Simulation summary

1. monoclinic hafnium dioxide, Mo on the Hf site (Mo_Hf), charge -3, spin 1/2, about C1 symmetry, nucleus: Hf with 7 O at 1.99 to 2.41 Å and 1 Mo at 2.74 Å, 2.74 Å from the atom with the most spin: r2SCAN on HSE06 geometries (remark: hardly checked against measurements for such a metal; this charge is never the stable one; the isotropic part lacks core polarization) ¹⁷⁷Hf Fermi contact hyperfine interaction -20.3 MHz, b(¹⁷⁷Hf) in A∥ = a + 2b -0.70 MHz